Computed values

Q: What does DFT-PBEsol give for AgAu (P-6m2)?
A: The logarithmically averaged phonon energy ħω_log is 9.9 meV and the λ⟨ω²⟩ is 26 meV².

Task: estimate the DFT-PBEsol result for LaCoSiH (P4/nmm).
Answer: logarithmically averaged phonon energy ħω_log 21.0 meV, London penetration depth λL in the clean limit 71 nm, ξ0 (clean limit) 1129 nm and λ⟨ω²⟩ 607 meV²

Task: estimate the DFT-PBEsol result for Sc3BSb (Pm-3m).
Answer: logarithmically averaged phonon energy ħω_log 22.3 meV and λ⟨ω²⟩ 194 meV²

Task: estimate the DFT-PBEsol result for IrHg4 (Im-3m).
Answer: logarithmically averaged phonon energy ħω_log 6.5 meV, London penetration depth λL in the clean limit 68 nm, ξ0 (clean limit) 521 nm and λ⟨ω²⟩ 38 meV²

Task: estimate the DFT-PBEsol result for TaV2Os (F-43m).
Answer: logarithmically averaged phonon energy ħω_log 23.4 meV and λ⟨ω²⟩ 142 meV²

Task: estimate the DFT-PBEsol result for Ti4Re3Al (Im-3m).
Answer: logarithmically averaged phonon energy ħω_log 22.3 meV, London penetration depth λL in the clean limit 52 nm, ξ0 (clean limit) 119 nm, relative width of the superconducting gap distribution on the Fermi surface 71 % and λ⟨ω²⟩ 382 meV²

Q: What does DFT-PBEsol give for Li2BeGe (P6_3/mmc)?
A: The logarithmically averaged phonon energy ħω_log is 35.5 meV and the λ⟨ω²⟩ is 520 meV².

Task: estimate the DFT-PBEsol result for 1T-TiTe2 (P-3m1).
Answer: logarithmically averaged phonon energy ħω_log 14.5 meV, London penetration depth λL in the clean limit 66 nm, ξ0 (clean limit) 4549 nm and λ⟨ω²⟩ 117 meV²

Q: What does DFT-PBEsol give for Sc3CuAl3Ge2 (P-62m)?
A: The logarithmically averaged phonon energy ħω_log is 21.8 meV, the London penetration depth λL in the clean limit is 66 nm, the ξ0 (clean limit) is 3308 nm and the λ⟨ω²⟩ is 221 meV².

Task: estimate the DFT-PBEsol result for hexagonal zirconium monophosphide (P6_3/mmc).
Answer: logarithmically averaged phonon energy ħω_log 21.4 meV and λ⟨ω²⟩ 168 meV²

Q: What does DFT-PBEsol give for Y2Ru2In (P4/mbm)?
A: The logarithmically averaged phonon energy ħω_log is 10.4 meV, the London penetration depth λL in the clean limit is 90 nm, the ξ0 (clean limit) is 80 nm, the relative width of the superconducting gap distribution on the Fermi surface is 62 % and the λ⟨ω²⟩ is 115 meV².

Q: What does DFT-PBEsol give for CuTeSe (Pmn21)?
A: The logarithmically averaged phonon energy ħω_log is 9.1 meV, the London penetration depth λL in the clean limit is 55 nm, the ξ0 (clean limit) is 324 nm, the relative width of the superconducting gap distribution on the Fermi surface is 52 % and the λ⟨ω²⟩ is 81 meV².

Task: estimate the DFT-PBEsol result for Ac2Cu (I4/mmm).
Answer: logarithmically averaged phonon energy ħω_log 6.0 meV, London penetration depth λL in the clean limit 72 nm, ξ0 (clean limit) 52 nm, relative width of the superconducting gap distribution on the Fermi surface 22 % and λ⟨ω²⟩ 51 meV²

Q: What does DFT (r2SCAN) give for hcp TcH?
A: The logarithmically averaged phonon energy ħω_log is 26.8 meV, the r2SCAN London penetration depth λL in the clean limit is 33 nm, the ξ_clean (r²SCAN) is 945 nm and the λ⟨ω²⟩ (r2SCAN) is 588 meV².

Q: What does DFT-PBEsol give for CaRh6Si3B (P-6m2)?
A: The logarithmically averaged phonon energy ħω_log is 19.4 meV and the λ⟨ω²⟩ is 190 meV².

Q: What does DFT-PBEsol give for La2N (I4_1/amd)?
A: The logarithmically averaged phonon energy ħω_log is 12.5 meV, the London penetration depth λL in the clean limit is 61 nm, the ξ0 (clean limit) is 71 nm, the relative width of the superconducting gap distribution on the Fermi surface is 41 % and the λ⟨ω²⟩ is 259 meV².

Q: What does DFT-PBEsol give for YZrAs2 (R-3m)?
A: The logarithmically averaged phonon energy ħω_log is 16.8 meV, the London penetration depth λL in the clean limit is 50 nm, the ξ0 (clean limit) is 1535 nm and the λ⟨ω²⟩ is 153 meV².

Q: What does DFT-PBEsol give for MgZr2Re (Fm-3m)?
A: The logarithmically averaged phonon energy ħω_log is 14.3 meV, the London penetration depth λL in the clean limit is 53 nm, the ξ0 (clean limit) is 4018 nm and the λ⟨ω²⟩ is 113 meV².

Task: estimate the DFT-PBEsol result for LaIrGa (I4_1md).
Answer: logarithmically averaged phonon energy ħω_log 7.6 meV, London penetration depth λL in the clean limit 84 nm, ξ0 (clean limit) 89 nm, relative width of the superconducting gap distribution on the Fermi surface 44 % and λ⟨ω²⟩ 78 meV²

Q: What does DFT-PBEsol give for CaPtH3 (Pm-3m)?
A: The logarithmically averaged phonon energy ħω_log is 57.0 meV and the λ⟨ω²⟩ is 2299 meV².

Task: estimate the DFT-PBEsol result for Ni3CdN (Pm-3m).
Answer: logarithmically averaged phonon energy ħω_log 10.1 meV, London penetration depth λL in the clean limit 83 nm, ξ0 (clean limit) 29 nm, relative width of the superconducting gap distribution on the Fermi surface 120 % and λ⟨ω²⟩ 406 meV²

Q: What does DFT-PBEsol give for calcium diboride (CaB2) (P6/mmm)?
A: The logarithmically averaged phonon energy ħω_log is 43.0 meV, the London penetration depth λL in the clean limit is 57 nm, the ξ0 (clean limit) is 24 nm, the relative width of the superconducting gap distribution on the Fermi surface is 230 % and the λ⟨ω²⟩ is 1839 meV².

Task: estimate the DFT-PBEsol result for Nb2CdC (R-3m).
Answer: logarithmically averaged phonon energy ħω_log 21.1 meV, London penetration depth λL in the clean limit 66 nm, ξ0 (clean limit) 1353 nm, λ⟨ω²⟩ 347 meV² and Jd (clean limit) 2 MA/cm²

Task: estimate the DFT-PBEsol result for ScHf3BN3 (Pm-3m).
Answer: logarithmically averaged phonon energy ħω_log 36.1 meV and λ⟨ω²⟩ 586 meV²

Q: What does DFT-PBEsol give for Sc3AlB (Pm-3m)?
A: The logarithmically averaged phonon energy ħω_log is 21.5 meV, the London penetration depth λL in the clean limit is 104 nm, the ξ0 (clean limit) is 20 nm, the relative width of the superconducting gap distribution on the Fermi surface is 51 % and the λ⟨ω²⟩ is 683 meV².

Q: What does DFT-PBEsol give for SrPtGe (P2_13)?
A: The logarithmically averaged phonon energy ħω_log is 10.0 meV and the λ⟨ω²⟩ is 39 meV².

Task: estimate the DFT-PBEsol result for CaNi2Ge2 (I4/mmm).
Answer: logarithmically averaged phonon energy ħω_log 13.0 meV, London penetration depth λL in the clean limit 44 nm, ξ0 (clean limit) 2077 nm and λ⟨ω²⟩ 120 meV²

Q: What does DFT-PBEsol give for SrAcTl2 (Amm2)?
A: The logarithmically averaged phonon energy ħω_log is 4.4 meV, the London penetration depth λL in the clean limit is 91 nm, the ξ0 (clean limit) is 153 nm, the relative width of the superconducting gap distribution on the Fermi surface is 80 % and the λ⟨ω²⟩ is 28 meV².

Task: estimate the DFT-PBEsol result for TiNb2B2 (P4/mbm).
Answer: logarithmically averaged phonon energy ħω_log 30.9 meV, London penetration depth λL in the clean limit 52 nm, ξ0 (clean limit) 835 nm and λ⟨ω²⟩ 527 meV²

Task: estimate the DFT-PBEsol result for CaAg2Tl (Pmma).
Answer: logarithmically averaged phonon energy ħω_log 6.3 meV, London penetration depth λL in the clean limit 45 nm, ξ0 (clean limit) 6729 nm and λ⟨ω²⟩ 34 meV²

Task: estimate the DFT-PBEsol result for CuAu3 (Pm-3m).
Answer: logarithmically averaged phonon energy ħω_log 8.9 meV and λ⟨ω²⟩ 24 meV²

Task: estimate the DFT-PBEsol result for Li2AgIn (F-43m).
Answer: logarithmically averaged phonon energy ħω_log 12.1 meV, London penetration depth λL in the clean limit 31 nm, ξ0 (clean limit) 7611 nm and λ⟨ω²⟩ 169 meV²